First-principles data

Calculations on the reactant complex of the gas-phase ligand exchange Sc(MeCp)3 + Al(CH3)3 → Sc(MeCp)2(CH3) + Al(MeCp)(CH3)2 (singlet) with ωB97X-D3(BJ) yield a separation of the aluminum and carbon atoms between which the reaction forms a bond of 2.35 Å and a MBO of the Al–C bond that forms in the reaction of 0.40. With ωB97X-D3(BJ), we obtain for the reactant complex of the gas-phase ligand exchange Ru(MeCp)2 + Al(CH3)3 → Ru(MeCp)(CH3) + Al(MeCp)(CH3)2 (singlet) a separation of the aluminum and carbon atoms between which the reaction forms a bond of 2.95 Å and a MBO of the Al–C bond that forms in the reaction of 0.05.